Calculated properties

Within LAK on r2SCAN geometries, an In atom (with a share of the trapped electrons; neighbours O at 2.19, 2.22, 2.38 and 2.50 Å; nearest metal Ga at 2.70 Å; 1.72 Å from the defect) at an O vacancy holding one H (charge -1; as H on metal; the missing O was bonded to 2 In, 1 Ga and 1 Zn; nearest metals In at 1.7 Å, Ga at 1.8 Å, Zn at 2.3 Å, In at 2.5 Å and Zn at 3.8 Å) in amorphous InGaZnO_x (In/Ga/Zn molar ratio 4/1/1) (remark: such values missed their lab check, which had only other elements; a learned potential made the glass; metals trap two of the electrons, and in HSE06 such forms are almost never as stable as charge +1) is found to have a ¹¹⁵In quadrupole coupling C_Q (eQV_zz/h) of -242 MHz and an asymmetry parameter η of the electric field gradient tensor of 0.47.
calcium-doped wurtzite ZnS (33.3% of cation sites) (stress-free, one quasi-random Zn32Ca16S48 cell) was studied in r²SCAN (remark: not checked against measurements), where its longitudinal sound velocity v33^D equals 4.83 km/s.
The band of the symmetric W-F stretch of F bonded to W (one mode per cell) at the reacting site after the step O-WF5* + H2O → O-WF4(OH)* + HF (earlier: WF6 binds at O-H and loses F as HF) on amorphous InGaZnO4 slab bearing 6.9 OH per square nanometer of surface (1.2 nm² cell) was studied in GGA-PBEsol (remark: one small patch, and a learned potential made the glass; the product may have lower forms), where its mean bond distance of the stretching bonds equals 1.901 Å.
Within GGA-PBEsol, randomly distributed substitutional Al on Ni sites in trinickel aluminide (Pm-3m) (2.9 per 100 lattice sites, or 4% of the Ni sites, begun with parallel moments) (remark: any ferromagnetism of this host is weak, and may not be real) is found to have an average magnitude of the atomic magnetic moments of 0.09 Bohr magnetons and a largest local magnetic moment magnitude of 0.23 Bohr magnetons.
Within r²SCAN, an As dangling bond (backed by two Ga) with added SH near the interface of Al2O3 on As-terminated GaAs(001) (0.7 Å into the GaAs from interface 1, the upper As-terminated (001) face of GaAs against Al2O3) (remark: one site in one model; one charge is only metastable; a lower structure may be missing; the passivant also bonds to other atoms; the passivant doesn't stay bonded at the defect; the defect moves or rebonds away from this site; the same calculation in HSE06 missed its lab check) is found to have a (+2/0) charge transition level above the VBM of GaAs of -0.56 eV.
the elementary step CH3CCH* → CH3CC* + H* at the Co/Si-terminated (110) surface of CoSi2 was studied in rev-vdW-DF2, where its carbon-hydrogen distance in the activated complex (bond being broken) equals 1.59 Å, its ν‡ (magnitude of the imaginary frequency, fixed slab) equals 1269 1/cm, its Bader charge on the adsorbate in the transition state (net) equals -1.52 e and its ZPE correction to the forward barrier equals -0.21 eV.
Within r2SCAN ΔSCF, a Ga atom (with a share of the trapped electrons; neighbours O at 1.88, 1.95 and 1.98 Å; nearest metal Ga at 2.52 Å; 1.64 Å from the defect) at an O vacancy holding one H (charge -1; as H on metal; the missing O was bonded to 2 Ga and 1 Zn; nearest metals Ga at 1.5 Å, Ga at 1.6 Å, Zn at 2.0 Å, Ga at 3.5 Å and Zn at 3.5 Å) in amorphous InGaZnO_x (In/Ga/Zn molar ratio 1/3/2) (remark: not checked against measurements; a learned potential made the glass; metals trap two of the electrons, and in HSE06 such forms are almost never as stable as charge +1; without the cell's charged background, about 0.2 eV higher per unit of positive charge) is found to have a core-electron binding energy shift ΔCEBE of Ga 2p from the Ga mean in the defect-free film of -0.34 eV.
Within r2SCAN with a full core hole, an O atom (neighbours Ga at 1.86 Å (which has 4 O), Zn at 2.04 Å (5 O), In at 2.18 Å (6 O), In at 2.46 Å (6 O)) in amorphous InGaZnO_x (In/Ga/Zn molar ratio 2/1/1) (defect-free, quenched sample 7, 1 eV broadening, energy scale calibrated to ZnO's measured peak) (remark: not checked against measurements; a learned potential made the glass) is found to have a maximum cross section σ_max of the sole O K-edge absorption peak of 1.09 Mb.
outward diffusion of O at the stepped Ir(211) surface (the most weakly bound atom of an adsorbed layer of 5.5 O atoms/nm² (4 per cell), with the others left on the surface, from its most stable site up to 2.15 Å deep to that on the surface) was studied in rev-vdW-DF2 (remark: not checked against measurements; the highest saddle may be that of a move along the surface; the saddle leads to a state with a displaced host atom), where its overall activation barrier Ea (not ZPE-corrected) equals 0.06 eV.
Within ωB97M-V/SMD//B3LYP-D4 with 12 explicit outer waters plus a DLPNO-CCSD(T) correction found without them, [Ge(C2H4NO2)(OH)4]⁻ + C2H5NO2 = [Ge(C2H4NO2)2(OH)3]⁻ + H2O (aqueous) (ligand, in any protonation state: glycinate) (remark: not checked against measurements, and ωB97M-V/SMD's mean absolute error on binding constants is 2.5 log units) is found to have a log K value for the reaction at 25 °C of -2.9.
Within r2SCAN on r2SCAN+rVV10 geometries, a surface O atom (bonded to Ge, and to Mg of the adsorbate; level with the adsorbate-free surface's top heavy atom) beside the adsorbed product of the step O-H* + MgCp2 → O-Mg(C5H5)* + CpH on Ge(100)-(2×1), with one OH and one H on each dimer, and every OH on the same side of the row (coverage 0.78 per nm²) (remark: the product may have lower forms) is found to have a Bader charge on O in the ground state of -1.34 e and a QTAIM charge of O in the presence of the core hole, including the hole's charge of -0.80 e.
h-BN-like AlN with 4.17% Fe substitution on the cation sublattice, layers constrained to be planar (stress-free, one quasi-random Al46Fe2N48 cell) was studied in r2SCAN+rVV10, where its cell volume normalised by the number of cation sites equals 19.49 Å3, its c/a equals 1.258 and its spin-only net moment per cell, calculation started from ferromagnetic alignment equals 10 Bohr magnetons.
Within r²SCAN, cubic BN (F-43m) with Sn on 6.25% of the B sites (5.3×10²¹ cm⁻³) (periodic array of neutral dopants, at the undoped r2SCAN lattice) (remark: the same calculation in HSE06 missed its lab check) is found to have a relative change in optical effective mass due to spin-orbit coupling for the undoped host with rigid bands at the same electron density of 0.0 %.
One impact of a neutral 50 eV Ar atom on dimerized Si(100) (2×1) with a single F chemisorbed on every dimer atom (incident along the normal, aimed at a point 0.1 Å from the middle of the widest gap between the top atoms, on a line that passes 1.89 Å from Si 1.2 Å below the top and 0.15 Å from Si 2.5 Å below the top, slab at 0 K, depths below the host's highest atom, negative above it) was studied in r2SCAN molecular dynamics (remark: one trajectory, not a mean), where its slab kinetic energy at 503.9 fs equals 2.63 eV.
Within B3LYP-D4/C-PCM, the intermediate in the aqueous oxidation of the Ge-Si bond of GeH2(OH)-SiH3 (a cluster model of SiGe) by H2O2 with NH3 (3 further explicit waters, etchant at 1 mol/L, its parts already together, multistep oxidation; at this point: with the bond whole) is found to have an internuclear distance of the scissile Ge–Si bond to the leaving group of 2.402 Å.
the gas-phase abstraction Ni(Me-amd)2 + CH3 → Ni(CH3NC(CH3)NCH2)(Me-amd) + CH4 (Me-amd: N,N'-dimethylacetamidinate) was studied in r2SCAN-D4//ωB97X-D3(BJ) (remark: the same calculation in ωB97M-V missed its lab check on activation energies), where its enthalpy barrier at 298 K with respect to the free reactants on the doublet potential energy surface equals 11.0 kJ mol⁻¹.
A substitutional Sc atom (ScNb) in niobium was studied in r²SCAN (remark: the same calculation in PBEsol missed its lab check), where its relaxation volume equals 4.0 Å3, its formation energy sensitivity to equibiaxial tensile strain in the (110) plane, ∂E_form/∂ε equals -21 meV/% and its slope of defect formation energy vs. axial tensile strain, uniaxial stress in the [100] direction equals -13 meV/%.
Within HSE, F replacing O paired with Zn replacing In (FO–ZnIn) in c-indium oxide (charge +1, spin 1/2, on the In site with 6 O at a mean 2.19 Å, about C1 symmetry, nucleus: O with 1 Zn at 2.05 Å and 3 In at 2.24 to 2.39 Å, 2.57 Å from the atom with the most spin) is found to have a ¹⁷O A-tensor eigenvalue of smallest magnitude of 20.5 MHz, an oxygen-17 hyperfine interaction tensor eigenvalue with the middle absolute value of 21.1 MHz, a principal component of A(¹⁷O) with the largest absolute value of -178 MHz and a core-polarization contribution to the ¹⁷O isotropic hyperfine coupling constant of 58.4 MHz.
Ga migration by the interstitial mechanism in zinc-blende ZnS (F-43m) (path: the lowest for long-range travel, charge +3) was studied in GGA-PBEsol (remark: a rival form or path lies close; not checked against measurements), where its ΔP_min, lowest principal value of the transition-state elastic dipole tensor less the orientational average of the ground-state one (P > 0 for expansion) equals -2.1 eV, its middle principal value of the elastic dipole difference between the transition state and the orientational average of the ground state, positive for expansion equals 2.3 eV and its largest principal value of the saddle-point elastic dipole tensor relative to the orientationally averaged ground-state dipole tensor (positive for lattice expansion) equals 3.8 eV.
Within r²SCAN, N replacing O paired with Ta replacing Hf (NO–TaHf) in monoclinic hafnium oxide (on the O site with 3 Hf neighbours at a mean 2.08 Å, net spin 1 μB at charge +3 and 0 μB at charge +2, in a metastable form at charge +3) (remark: one charge is never the lowest (negative U); the pair isn't bound at some charges; from an extrapolated curve; such values missed their lab check) is found to have an E_rel (q = +3, from the q = +2 geometry) of 1.10 eV and a HR factor, q = +3, starting at the q = +2 geometry of 28.
Within HISS, Si on the C site paired with an interstitial F atom (Si_C–F_i) in 4H-silicon carbide (P63mc) (on the hexagonal site of C, net spin 1 μB at charge 0 and 0 μB at charge -1) (remark: one charge is never the lowest (negative U); such values missed their lab check) is found to have an E_rel (q = 0, from the q = -1 geometry) of 0.65 eV, a HR factor, q = 0, starting at the q = -1 geometry of 13, an effective vibrational energy ħΩ of the charge 0 state along the 0/-1 configuration coordinate of 48 meV, an E_rel (q = -1, from the q = 0 geometry) of 0.80 eV, a HR factor, q = -1, starting at the q = 0 geometry of 14 and an effective vibrational energy ħΩ of the charge -1 state along the 0/-1 configuration coordinate of 54 meV.
Within DLPNO-CCSD(T)/CBS//B3LYP-D4 plus ωB97M-V/SMD solvation, the aqueous cleavage of the Si-C bond of Si(OH)3-CH3 (a cluster model of a low-k organosilicate) by HF2⁻ (no further explicit waters, etchant at 1 mol/L, associative path) (remark: this method missed its lab check; with so few waters the separated reactants lie too high, so the etchant seems too reactive) is found to have a reactant-complex free energy at 25 °C, referenced to the free reactants of -5.2 kJ mol⁻¹, a Gibbs energy of activation Δ‡G for TS1 measured from the isolated reactants (formation of the Si-F bond, 25 °C) of 53.6 kJ mol⁻¹, a Gibbs free energy of the intermediate (adduct) relative to the separated reactants at 25 °C of 25.5 kJ mol⁻¹, a ΔG(isolated reactants → transition state 2) for Si–C cleavage accompanied by H transfer at 25 °C of 138.5 kJ mol⁻¹ and a free energy of the product complex with respect to the isolated reactants at 25 °C of -121.8 kJ mol⁻¹.
an extra Li atom in amorphous W4N (relaxed from the largest voids, mean over sites) was studied in r²SCAN (remark: a learned potential made the glass), where its QB(Li), relaxed site equals 0.82 e, its volume enclosed by the zero-flux surfaces around Li at its equilibrium site equals 2.5 Å3, its m_Li at the local minimum equals 0 Bohr magnetons and its equilibrium distance between Li and the closest atom equals 1.83 Å.
P penetration into Rh(100) (1.7 P atoms/nm², from its most stable site on the surface to that 2.15 to 4.3 Å deep) was studied in r2SCAN+rVV10 + harmonic transition-state theory on rescaled rev-vdW-DF2 geometries and vibrations (remark: not checked against measurements; the saddle leads to a state with a displaced host atom), where its lg(k/s⁻¹) at 200 °C equals -26.2, its lg(k/s⁻¹) at 300 °C equals -19.5 and its lg(k/s⁻¹) at 400 °C equals -14.7.